DFT results

HISS + one-dimensional multiphonon theory with HSE06 coupling run on InGaZnO₄ (No. 10), substitutional Os impurity at the Ga site, with its cations ordered, net spin 2 μB at charge +3 and 1 μB at charge +2 (remark: the carrier changes its orbital on the way; other routes probably dominate; the repulsion is overstated; such values missed their lab check badly, and real capture can be far faster) finished: direct multiphonon hole capture cross-section at 300 K, charge state +2 = 6.1e-23 cm²